Simulation summary

Within DFT-LDA, lanthanum copper oxytelluride (P4/nmm, tetragonal) is found to have a calculated band gap of 0.99 eV. Experimentally, it has a band gap of 2.4 eV (indirect).
Within HISS, Cs2SeI4 (I4/mmm, tetragonal) (in the unit cell of Cs2TeI4) is found to have a calculated smallest direct gap of 3.047 eV.
Within HSE, CdZnS2 (R3m) (+4.5% shear strain between [0001] and [11-20]) is found to have a calculated smallest direct gap of 2.355 eV, an energy relative to the unstrained cell of 2.914 meV/atom and a shear stress of 0.916 GPa.
AlGa3S4Te2 (Cm) was studied in PET-OMAD-S (machine-learned potential), where its shear modulus (Hill average) equals 19.35 GPa, its Young's modulus (Hill average) equals 46.93 GPa, its highest zone-centre vibration of the computed cell equals 437.6 cm⁻¹, its energy of mixing from Ga2S2Te and Al2S2Te in the I41md structure equals -0.233 meV/atom, its Poisson's ratio (Hill average) equals 0.212 and its longitudinal speed of sound in a polycrystal equals 3.594 km/s.
sodium gallate (R-3m, rhombohedral) (+1% isotropic strain within the (0001) plane) was studied in GGA-PBEsol, where its static dielectric constant equals 11.4.
Within GGA-PBEsol, Ag2Te2Se (C2/m, monoclinic) is found to have a shortest distance from Se to its first shell of neighbours of 2.775 Å and a longest distance from Se to its first shell of neighbours of 2.783 Å.
Within HISS, NaCrTiS4 (Cm, monoclinic) (under 2.5 GPa) is found to have a calculated band gap of 1.41 eV.
Within EAM (force field), FePdPt2 (P4/mmm, tetragonal) (uniaxial strain ∥ [110]: +0.75%) is found to have a volume of 13.9 Å³/atom.